DFT results

Within r²SCAN, monoclinic Sr$_3$IrO$_6$ (space group P2$_1$/c) is found to have a theoretical bandgap energy of 0.8 eV.
Within r2SCAN+U, rhombohedral InCr(BO$_3$)$_2$ (space group R$\bar{3}$) is found to have a theoretical bandgap energy of 3.5 eV.